Calculated properties

According to AM05, MnAs [Pnma] (remark: doubtful: it includes the strain energy of another functional's geometry) has a formation energy of -0.24 eV per atom. When MnAs (kaneite, P63/mmc) is measured, the formation enthalpy is -57.3 kJ/mol (single crystal, 298.15 K).

At the CHGNet 0.3.0 (machine-learned potential) level, Mn2AlAs [P21] shows a volume of 13.1 Å³/atom.

According to r2SCAN, the point defect Y_Hf in Nb3HfC4 [R-3m] (site fraction 1/4) has a lattice parameter a of 3.206 Å, a unit-cell edge length c of 31.48 Å, an avg. dopant–NN distance (6 neighbors) of 2.376 Å and a ΔV/V (per-atom volumes) of 1.402 %.

At the PBE level, the (110) surface plane of copper [Fm-3m] (9.0 Å thick) shows a theoretical band gap Eg of 0.00 eV. When bulk Cu (Fm-3m) is measured, the band gap is 0 eV (a metal, no gap).

At the HSE06@PBE level, the (11-20) surface plane of hexagonal cadmium sulfide (4.1 Å thick) shows an electron affinity χ of 3.52 eV. When CdS (P63mc) is measured, the electron affinity is 4.5 eV (n-type).

At the PBE level, the point defect O_N in LaSc3N [Pm-3m] (doped with 25% oxygen) shows a D(E) averaged from about 0.4 eV below to about 0.4 eV above EF of 1.076 states/eV per atom.

At the LAK level, zinc-blende AlP [F-43m] shows a volume of 20.8 Å³/atom.

According to PET-OMAD-S (machine-learned potential), Hf4NbN5 [R-3m] has a Hill-averaged shear modulus GH of 155.7 GPa, a Young's modulus (Voigt–Reuss–Hill average) of 388.2 GPa, an elastic modulus C11 of 447.8 GPa, an elastic modulus C12 of 134.1 GPa, an elastic modulus C13 of 182.8 GPa and an elastic modulus C33 of 402.3 GPa.

According to vdW-DF-cx, the (100) surface plane of α-tungsten trioxide [P4/ncc] (13.1 Å thick) (remark: doubtful: it includes the strain energy of another functional's geometry) has a specific surface energy of 1.10 J/m2.

According to PBE, indium phosphide [I-4m2] (-0.5% biaxial strain in the (001) plane) has a lattice parameter a of 4.192 Å and a unit-cell edge length c of 5.986 Å.

At the PBEsol level, the point defect Au_Al (site 6 of 6) in CuAl5Ir [P-6m2] (doped with 10% gold) shows a D(E) averaged from about 0.4 eV below to about 0.4 eV above EF of 0.414 states/eV per atom.

At the PBEsol level, the (100) surface plane of MgBe2Pb2S5 [C2/m] (12.9 Å thick) shows an E_vac − E_VBM of 5.42 eV.

According to optB86b-vdW, a neutral S-on-Te antisite (site 3 of 4) in Ga8Te4Se3S [P3m1] (48-atom cell) has a theoretical largest spacing between adjacent energy levels near the Fermi level of 0.248 eV and a theoretical HOMO-LUMO gap of 0.248 eV.

According to PBEsol, the (11-20) surface plane of AuNaSe [P63/mmc] (6.6 Å thick) has an average nearest-neighbor distance ⟨dNN⟩ of 2.607 Å, a film thickness (nucleus to nucleus) of 4.897 Å and a separation of the closest pair of atoms of 2.446 Å.

According to PBE0@PBE, the neutral point defect Sn_Mg in ordered Mg2Sn0.5Si0.5O4 [F-43m] (calculated in a cell of 28 atoms) (remark: doubtful) has a theoretical largest spacing between adjacent energy levels near the Fermi level of 2.405 eV.

According to PBEsol, the (110) surface plane of zinc-blende aluminum arsenide [F-43m] (4.0 Å thick) has an E_vac − E_VBM of 5.66 eV. Measurements on AlAs (F-43m) find an ionisation energy of 6 eV.